Computed values

Q: What does HSE give for a single Bi atom adsorbed on free-standing pentagonal PdSe2 monolayer (remark: such sites, shapes and spins missed their lab check)?
A: The z(Bi) − z(outer atomic plane), charge state q = 0 is 1.19 Å, the Bader partial charge on the Bi atom, cell charge 0 is 0.74 e, the total spin magnetization for charge state -1 is 0.0 μ_B, the shortest Bi–Se interatomic distance at charge -1 is 2.65 Å, the z(Bi) − z(outer atomic plane), charge state q = -1 is 1.26 Å and the Bader partial charge on the Bi atom, cell charge -1 is 0.82 e.